Computed values

carbon (C) (No. 227), substitutional beryllium impurity paired with hydrogen at an interstitial site, lowest-energy structure taken separately for each charge / HSE06 / formation energy change ΔE_form at the VBM for defect charge -1 and a -1.5% hydrostatic change in cell volume: 255 meV / formation energy change ΔE_form at the VBM for defect charge -1 and a +1.5% hydrostatic change in cell volume: -255 meV / formation energy relative to the unstrained crystal at -2% biaxial strain in the (001) plane, most stable orientation, defect charge -1, Fermi energy at the valence band edge: 357 meV / formation energy relative to the unstrained crystal at +2% biaxial strain in the (001) plane, most stable orientation, defect charge -1, Fermi energy at the valence band edge: -905 meV / strain-induced shift in formation energy for the lowest-energy defect orientation, uniaxial stress along [110], -1% strain, q = -1, EF = E_VBM: 40 meV / strain-induced shift in formation energy for the lowest-energy defect orientation, uniaxial stress along [110], +1% strain, q = -1, EF = E_VBM: -238 meV
Mo3Al (Pm-3n), Re on Al's site, rich limits set by the pure elements or spontaneous vacancies, ignoring other compounds / RPBE on r²SCAN geometries (remark: not checked against measurements) / Re impurity formation energy in the Mo-rich limit, referenced to bulk Re: 0.56 eV / Re impurity formation energy in the Al-rich limit, referenced to bulk Re: 1.48 eV
tetragonal SrTiO3 (I4/mcm), Ir on Ti's site, charge +2, spin 3/2, about C1 symmetry, nucleus: O with 2 Ti at 1.87 to 2.05 Å and 2 Sr at 2.67 to 2.69 Å, 4.28 Å from the atom with the most spin, mean of 2 alike / HSE06 (remark: some of the distortion may be the host's own) / ¹⁷O isotropic hyperfine coupling constant: -0.45 MHz / ¹⁷O anisotropic hfi parameter (A∥ − a)/2: -0.63 MHz / ¹⁷O nuclear quadrupole coupling e²Qq/h: -1.02 MHz / nuclear quadrupole coupling asymmetry η: 0.10 / net spin within the atom's Voronoi cell: 0.009 electrons / p-orbital spin population in the atom's PAW sphere: 0.008 electrons
MgZn3Se4 (P-43m), interstitial Ta, an ordered alloy / DD-RSH-CAM (remark: a lower state may be missing; spin-orbit coupling matters here, and is left out; less sure for a partly filled d or f shell; a charge may not be stable; an unsure finite-size correction; this method missed its lab check) / trap level Et − Ev (+5/+3): 0.04 eV / trap depth Ec − Et (+5/+3): 3.33 eV